Calculated properties

Task: estimate the DFT-PBEsol result for NiCuW$_2$ (space group P4/mmm, #123).
Answer: ⟨ρλ⟩ (orientational average) 7.474 10⁻¹⁶ Ω m², ρλ perpendicular to the c-axis 6.925 10⁻¹⁶ Ω m², out-of-plane (c-axis) ρλ product 8.880 10⁻¹⁶ Ω m² and ν$_{VRH}$ 0.362

Task: estimate the DFT-PBEsol result for BaIrNiZn (space group R3m).
Answer: ⟨ρλ⟩ (orientational average) 18.34 10⁻¹⁶ Ω m², ρλ perpendicular to the c-axis 14.24 10⁻¹⁶ Ω m², out-of-plane (c-axis) ρλ product 43.22 10⁻¹⁶ Ω m² and ν$_{VRH}$ 0.353

Q: What does DFT-PBEsol give for Ag$_2$CdPt (space group P4mm, #99)?
A: The ⟨ρλ⟩ (orientational average) is 10.60 10⁻¹⁶ Ω m², the ρλ perpendicular to the c-axis is 10.32 10⁻¹⁶ Ω m², the out-of-plane (c-axis) ρλ product is 11.20 10⁻¹⁶ Ω m², the ν$_{VRH}$ is 0.356, the polycrystalline longitudinal elastic wave velocity v$_l$ is 3.849 km s⁻¹ and the polycrystalline shear wave velocity is 1.821 km s⁻¹.

Q: What does DFT-PBEsol give for TaAgPtPd (space group I-4m2)?
A: The ⟨ρλ⟩ (orientational average) is 12.26 10⁻¹⁶ Ω m², the ρλ perpendicular to the c-axis is 9.147 10⁻¹⁶ Ω m², the out-of-plane (c-axis) ρλ product is 38.26 10⁻¹⁶ Ω m², the ν$_{VRH}$ is 0.362, the polycrystalline longitudinal elastic wave velocity v$_l$ is 4.528 km s⁻¹ and the polycrystalline shear wave velocity is 2.108 km s⁻¹.

Task: estimate the DFT-PBEsol result for Zr2VC2N (space group I4/mmm) (on the lattice of Zr2TaC2N).
Answer: ⟨ρλ⟩ (orientational average) 9.984 10⁻¹⁶ Ω m², ρλ perpendicular to the c-axis 10.49 10⁻¹⁶ Ω m² and out-of-plane (c-axis) ρλ product 9.109 10⁻¹⁶ Ω m²

Task: estimate the DFT-PBEsol result for V$_2$WC$_3$ (space group Amm2, #38).
Answer: ⟨ρλ⟩ (orientational average) 9.172 10⁻¹⁶ Ω m², ν$_{VRH}$ 0.265, polycrystalline longitudinal elastic wave velocity v$_l$ 7.808 km s⁻¹, polycrystalline shear wave velocity 4.415 km s⁻¹ and Debye characteristic temperature from elastic data 691.0 K

Task: estimate the DFT-PBEsol result for CuIr$_3$ (space group P4/mmm, #123).
Answer: ⟨ρλ⟩ (orientational average) 6.495 10⁻¹⁶ Ω m², ρλ perpendicular to the c-axis 5.929 10⁻¹⁶ Ω m², out-of-plane (c-axis) ρλ product 8.029 10⁻¹⁶ Ω m², ν$_{VRH}$ 0.270, polycrystalline longitudinal elastic wave velocity v$_l$ 5.196 km s⁻¹ and polycrystalline shear wave velocity 2.918 km s⁻¹

Task: estimate the DFT-PBEsol result for CdPt$_2$Sc (space group I-4m2, #119).
Answer: ⟨ρλ⟩ (orientational average) 15.59 10⁻¹⁶ Ω m², ρλ perpendicular to the c-axis 14.87 10⁻¹⁶ Ω m², out-of-plane (c-axis) ρλ product 17.25 10⁻¹⁶ Ω m², ν$_{VRH}$ 0.344, polycrystalline longitudinal elastic wave velocity v$_l$ 4.199 km s⁻¹ and polycrystalline shear wave velocity 2.047 km s⁻¹

Q: What does DFT-PBEsol give for AgPtNiZn (space group I-4m2)?
A: The ⟨ρλ⟩ (orientational average) is 8.613 10⁻¹⁶ Ω m², the ρλ perpendicular to the c-axis is 8.555 10⁻¹⁶ Ω m², the out-of-plane (c-axis) ρλ product is 8.729 10⁻¹⁶ Ω m² and the ν$_{VRH}$ is 0.394.

Q: What does DFT-PBEsol give for W2Cu (space group P-3m1)?
A: The ⟨ρλ⟩ (orientational average) is 9.309 10⁻¹⁶ Ω m², the ρλ perpendicular to the c-axis is 10.91 10⁻¹⁶ Ω m², the out-of-plane (c-axis) ρλ product is 7.193 10⁻¹⁶ Ω m², the ν$_{VRH}$ is 0.362, the polycrystalline longitudinal elastic wave velocity v$_l$ is 4.746 km s⁻¹ and the polycrystalline shear wave velocity is 2.207 km s⁻¹.

Task: estimate the DFT-PBEsol result for Sc2CuAl (space group P4/mmm).
Answer: ⟨ρλ⟩ (orientational average) 13.86 10⁻¹⁶ Ω m², ρλ perpendicular to the c-axis 15.59 10⁻¹⁶ Ω m², out-of-plane (c-axis) ρλ product 11.34 10⁻¹⁶ Ω m², ν$_{VRH}$ 0.269, polycrystalline longitudinal elastic wave velocity v$_l$ 6.032 km s⁻¹ and polycrystalline shear wave velocity 3.392 km s⁻¹

Task: estimate the DFT-PBEsol result for HfTiPdCu (space group P4mm).
Answer: ⟨ρλ⟩ (orientational average) 12.98 10⁻¹⁶ Ω m², ρλ perpendicular to the c-axis 12.30 10⁻¹⁶ Ω m², out-of-plane (c-axis) ρλ product 14.61 10⁻¹⁶ Ω m², ν$_{VRH}$ 0.310, polycrystalline longitudinal elastic wave velocity v$_l$ 4.795 km s⁻¹ and polycrystalline shear wave velocity 2.517 km s⁻¹

Q: What does DFT-PBEsol give for NbHf$_2$Sb (space group P4/mmm, #123)?
A: The ⟨ρλ⟩ (orientational average) is 13.75 10⁻¹⁶ Ω m², the ρλ perpendicular to the c-axis is 15.61 10⁻¹⁶ Ω m², the out-of-plane (c-axis) ρλ product is 11.11 10⁻¹⁶ Ω m², the ν$_{VRH}$ is 0.273, the polycrystalline longitudinal elastic wave velocity v$_l$ is 4.455 km s⁻¹ and the polycrystalline shear wave velocity is 2.490 km s⁻¹.

Q: What does DFT-PBEsol give for ZrAgAl (space group I4mm)?
A: The ⟨ρλ⟩ (orientational average) is 15.83 10⁻¹⁶ Ω m², the ρλ perpendicular to the c-axis is 14.36 10⁻¹⁶ Ω m², the out-of-plane (c-axis) ρλ product is 19.92 10⁻¹⁶ Ω m², the ν$_{VRH}$ is 0.294, the polycrystalline longitudinal elastic wave velocity v$_l$ is 5.186 km s⁻¹ and the polycrystalline shear wave velocity is 2.801 km s⁻¹.

Q: What does DFT-PBEsol give for Al$_2$ZnHf (space group I4/mmm, #139)?
A: The ⟨ρλ⟩ (orientational average) is 9.831 10⁻¹⁶ Ω m², the ρλ perpendicular to the c-axis is 9.858 10⁻¹⁶ Ω m², the out-of-plane (c-axis) ρλ product is 9.775 10⁻¹⁶ Ω m² and the ν$_{VRH}$ is 0.264.

Task: estimate the DFT-PBEsol result for NiTiAl2 (space group P3m1).
Answer: ⟨ρλ⟩ (orientational average) 19.60 10⁻¹⁶ Ω m², ρλ perpendicular to the c-axis 23.82 10⁻¹⁶ Ω m², out-of-plane (c-axis) ρλ product 14.47 10⁻¹⁶ Ω m², ν$_{VRH}$ 0.376, polycrystalline longitudinal elastic wave velocity v$_l$ 5.871 km s⁻¹ and polycrystalline shear wave velocity 2.617 km s⁻¹